Calculated properties

bare bixbyite In2O3(111), surface In atom (bonded to 4 O, and to 2 F of the adsorbate; 1.0 Å below the adsorbate-free surface's top heavy atom) beside reacted WF6 (split into F5W (on In and O) and F (on In)), coverage 0.56 per nm² by PBEsol ΔSCF on r2SCAN+rVV10 geometries (remark: its lab check passed, but had no case like this; its calibration, in a metal, may not carry over; other products may be lower) -> E$_{B}$(In 3d5/2) (adsorbate-free surface E$_{vac}$ = 0, calibrated to one experimental line) 449.70 eV